Computed values

HSE run on Sc2ZrO4F2 (Pbca) finished: computed least direct gap = 5.22 eV
r²SCAN+rVV10 run on trigonal Bi3In4Na (P-3m1, trigonal) finished: bulk modulus = 28 GPa
r²SCAN+U run on triclinic GeNiO5Ti (P-1, triclinic) finished: largest atomic moment = 1.68 μB, magnetisation = 0.00 T, lead of parallel spins over the best other order = -1.9 meV per magnetic atom
r²SCAN run on tetragonal CoPb4Pd4Zr4 (P-42m, tetragonal), (201)-oriented surface finished: surface energy = 1.42 J/m²
r²SCAN run on rhombohedral AlNi12O26 (R-3, rhombohedral) finished: energy of formation = -0.98 eV per atom
r²SCANh run on rhombohedral H6LaY3 (R-3m, rhombohedral) (remark: the crystal is unstable) finished: energy to give off H2 = 1.20 eV per molecule
r²SCAN run on Co2Pd4P (P4/mmm), (112) surface finished: work function = 4.85 eV
r²SCAN+U run on Fe2Sc2OF10 (Fmmm) finished: density = 2.84 g/cm³, energy above competing phases = 73 meV/atom
r²SCAN run on orthorhombic CrGeY6 (Amm2, orthorhombic) finished: computed band gap = 0.00 eV
r²SCAN+U run on monoclinic CoFe10Mg4O20 (C2/c, monoclinic) finished: computed band gap = 1.71 eV
HSE run on orthorhombic Ba2KMoNb2O9 (Cmcm, orthorhombic) finished: computed least direct gap = 1.29 eV
r²SCAN+DMFT at 600 K with a fixed double counting, paramagnetic run on monoclinic CoZn (P2_1/m, monoclinic), double counting: fixed, bands: r2scan, kelvin: 600 finished: paramagnet's gap by DMFT = 0.0 eV, paramagnet's largest lasting local moment along one axis by DMFT = 0.70 μB, largest instantaneous local moment along one axis by DMFT = 1.46 μB
r²SCAN run on hexagonal HfN (hafnium nitride) (P6_3/mmc, hexagonal), along: 0 0 1 finished: ideal tensile strength along c = 69.9 GPa, tensile strain at the peak stress = 26 %
HSE run on triclinic K14O16P4Se3 (P1, triclinic) finished: computed least direct gap = 2.22 eV, computed band gap with spin-orbit coupling = 2.00 eV
r²SCAN run on tetragonal AsGe2In (I-42d, tetragonal) finished: net moment = 0.00 μB per atom
r²SCAN+U run on trigonal Mo2O5Zn (P3m1, trigonal) finished: density = 6.35 g/cm³, energy above competing phases = 110 meV/atom
r²SCAN+rVV10 run on trigonal AsCrSe4Zr2 (P3m1, trigonal) finished: largest atomic moment = 2.87 μB, magnetisation = 0.01 T, size of the spin polarisation at Fermi level = 2 %, lead of parallel spins over the best other order = -45 meV per magnetic atom
r²SCAN+rVV10 run on tetragonal Mg5P2Te2 (P4_2/nmc, tetragonal) finished: energy of formation = -0.86 eV per atom
derived from DFT (r²SCAN) run on rhombohedral F23H6Li6MgO3V3 (R3, rhombohedral), start: r²SCAN finished: band gap of the r2SCAN run from which G0W0 starts = 4.21 eV
HSE run on Sc2MoO5 (C2/m) finished: computed band gap = 1.32 eV
r²SCAN run on hexagonal O5RuY2 (P6_3/mmc, hexagonal) finished: net moment = 0.00 μB per atom
r²SCAN run on orthorhombic Mg4O5Sr (Immm, orthorhombic) finished: density = 4.00 g/cm³, energy above competing phases = 92 meV/atom, cohesive energy = 5.17 eV/atom
r²SCAN+rVV10 run on tetragonal ZnSiP2 (zinc silicon phosphide) (P-4m2, tetragonal), no spin finished: volume = 18.7 Å³ per atom
r²SCAN+U run on tetragonal AgF6FeK (I-4, tetragonal) finished: bulk modulus = 47 GPa